Simulation summary

* Sr2Au4SnSi3 [P-4m2]: DFT-r2SCAN average Sr Bader charge 1.43 e, average Au Bader charge -1.03 e, average Sn Bader charge 0.40 e, average Si Bader charge 0.28 e
* Rb3BO3 [P21/c]: DFT-r2SCAN average Rb Bader charge 0.83 e, average B Bader charge 2.36 e, average O Bader charge -1.62 e
* Ag2Au4Ga [C2/m]: DFT-r2SCAN average Ag Bader charge 0.20 e, average Au Bader charge -0.27 e, average Ga Bader charge 0.69 e
* monoclinic K2DyBiTe4 [No. 10]: r2SCAN+rVV10 average K Bader charge 0.79 e, average Dy Bader charge 1.80 e, average Bi Bader charge 0.91 e, average Te Bader charge -1.07 e
* orthorhombic V3Rh2Ir [No. 46]: DFT-r2SCAN average V Bader charge 1.10 e, average Rh Bader charge -1.00 e, average Ir Bader charge -1.32 e
* orthorhombic Ba2SrPd2 [No. 71]: DFT-r2SCAN average Ba Bader charge 1.01 e, average Sr Bader charge 1.16 e, average Pd Bader charge -1.59 e
* tetragonal LaIn2Ga2 [No. 139]: DFT-r2SCAN average La Bader charge 1.40 e, average In Bader charge -0.11 e, average Ga Bader charge -0.59 e
* hexagonal TiRhPt [No. 194]: DFT-r2SCAN average Ti Bader charge 1.58 e, average Rh Bader charge -0.70 e, average Pt Bader charge -0.89 e